{"formula": "adsorbate-free Ge(100) with buckled Ge-Ge dimers in a p(2×2) arrangement", "case": "surface Ge atom (bonded to 3 Ge, and to S of the adsorbate; 0.6 Å below the adsorbate-free surface's top heavy atom) beside intact adsorbed BuSH, adsorption density 0.78 nm⁻²", "xc": "HSE06 ΔSCF on r2SCAN+rVV10 geometries", "remark": "its lab check passed, but had no case like this; a 3p hole stands in for the 3d one", "core-level Ge 3d5/2 binding energy (from the vacuum level of the adsorbate-free surface, calibrated to one measured line) [eV]": 34.20, "core-level Ge 3d5/2 binding-energy shift (relative to the substrate's own line) [eV]": 0.38}
{"formula": "clean, dimerized Si0.5Ge0.5(100) with p(2x2) dimer buckling", "case": "surface Ge atom (bonded to 2 Si and Ge, and to F of the adsorbate; 0.5 Å below the adsorbate-free surface's top heavy atom) beside reacted SF6 (split into F3S (on Ge), F (on Ge) and 2 × F (on Si)), adsorption density 0.82 nm⁻²", "xc": "r2SCAN ΔSCF on r2SCAN+rVV10 geometries", "remark": "its lab check passed, but had no case like this; one random arrangement of the alloy; a 3p hole stands in for the 3d one; other products may be lower", "core-level Ge 3d5/2 binding energy (from the vacuum level of the adsorbate-free surface, calibrated to one measured line) [eV]": 34.63, "core-level Ge 3d5/2 binding-energy shift (relative to the substrate's own line) [eV]": 0.71, "initial-state part of the Ge 3d5/2 shift (relative to the substrate's own line) [eV]": 0.39, "final-state (screening) part of the Ge 3d5/2 shift (relative to the substrate's own line) [eV]": 0.32}